Task: estimate the rVV10 result for B19 WIr in Pmma (-2.25% biaxial strain in the (010) plane).
Answer: calculated Eg 0.0 eV

Q: What does SCAN+rVV10 give for CoPb2 in I4/mcm?
A: The calculated Eg is 0.0 eV.